Crystal; Case; Theory; Remark; Co-adsorption energy of both molecules before reaction (negative if bound) [eV]; Reaction energy (from the separated reactants to the separated products) [eV]; Reaction energy (from the separated reactants to the separated products, at the best site found) [eV]; Reaction energy (from the separated reactants to the adsorbed products, before desorption) [eV]
hydroxylated α-cristobalite SiO2(101) surface with a single-silanol density of 4.9 OH/nm²; etch step (*O)3Si(OH) + H2O(g) + H2O(g) → (*O)2Si(OH)2 + *OH + H2O(g) (H2O breaking the Si-O back bond, with a second H2O as the proton's relay), surface unit cell of 1.63 nm²; RPBE//r²SCAN+rVV10; not checked against measurements; -0.73; 1.08; 0.31; 0.93